DFT (r2SCAN) gives InGaZnO₄ (R3m) containing 3.1×10²¹ cm⁻³ of Sb_Ga defects (25% of Ga sites) (crystal with separate Ga and Zn layers, neutral dopants in a periodic supercell, undoped r2SCAN lattice parameters, without SOC) (remark: not checked against measurements; the conduction band edge is ill-defined) a doping-induced shift of the lowest level of the split conduction band edge of -1.201 eV, a spectral weight of the lowest CBM-derived level of 65 %, a shift with doping of the next-to-lowest level of the split conduction band minimum (CBM) of 1.262 eV and a spectral weight carried by the second-lowest level arising from the conduction-band-edge splitting of 32 %.